Simulation summary

Si(100)-(2×1), with one NH2 and one H on each dimer, and every NH2 on the same side of the row, band of the symmetric N-H stretch of NH2 bonded to Si (the higher in wavenumber of 2 such; one mode per cell) at the reacting site after the step N-H* + MoO2Cl2 → N-MoO2Cl* + HCl, 1.2 nm² cell / rev-vdW-DF2 (remark: the product may have lower forms) / harmonic normal-mode frequency: 3389 cm-1
hydroxylated (-111) surface of monoclinic HfO2 with 2.3 terminal OH/nm² and 2.3 bridging OH/nm², band of the O-H stretch of hydrogen-bonded OH bonded to two Hf (the 2nd highest in wavenumber of 3 such; one mode per cell) at the reacting site after the step (O)2HfCl2* + H2O → (O)2HfCl(OH)* + HCl (earlier: HfCl4 binds at O-H and loses Cl as HCl, then the grafted group loses Cl as HCl to another O-H), 1.3 nm² surface cell / r2SCAN+rVV10 (remark: such values missed their lab check in r2SCAN+rVV10; the product may have lower forms) / harmonic normal-mode frequency: 3152 cm-1 / harmonic band position after H → D exchange: 2299 cm-1
β-Si3N4, C_Si-O_i associate, charge -2, C1 symmetry, local vibrational mode: the highest of 2 found about its light atoms, shared by the defect's O and C / HSE06 at r2SCAN's lattice (remark: further local modes may be missing) / mode frequency (harmonic): 1704 cm-1
amorphous SiO2 with 4.1 OH per nm², band of the O-H stretch of hydrogen-bonded OH bonded to Si (the 2nd highest in wavenumber of 3 such; one mode per cell) at the reacting site before the step O-H* + O-SiMe2(NMe2)* → (O)2SiMe2* + HNMe2 (earlier: SiMe2(NMe2)2 binds at O-H and loses NMe2 as HNMe2), 1.5 nm² cell / rev-vdW-DF2 (remark: such values missed their lab check in r2SCAN+rVV10; one small patch, and a learned potential made the glass) / harmonic normal-mode frequency: 3303 cm-1
hydroxylated α-Al2O3(0001) slab bearing 15.3 bridging OH per square nanometer of surface, band of the O-H stretch of weakly hydrogen-bonded OH bonded to two Al (2 modes per cell) at the reacting site after the step O-H* + SiCl4 → O-SiCl3* + HCl, 1.4 nm² surface cell / PBEsol (remark: such values missed their lab check in r2SCAN+rVV10; the product may have lower forms) / harmonic vibrational frequency (intensity-weighted average): 3650 cm-1
hydrogen-terminated germanium (100)-(2×1) with one hydrogen atom at each end of every dimer, band of the C-H stretch of CH2 bonded to C and N (the higher in wavenumber of 2 such; one mode per cell) at the reacting site after the step Ge-H* + Hf(NEtMe)4 → Ge-Hf(NEtMe)3* + HNEtMe, 1.3 nm² surface cell / rev-vdW-DF2 (remark: the product may have lower forms) / harmonic normal-mode frequency: 2961 cm-1